According to harmonic phonons in HSE06 (as a correction to r2SCAN's, with PBEsol's Born charges), Gd5Y3O12 (I212121) has a root-mean-square displacement of O along one axis at 298 K by HSE06 of 0.076 Å and a mean frequency of O's phonons by HSE06 of 392 cm⁻¹.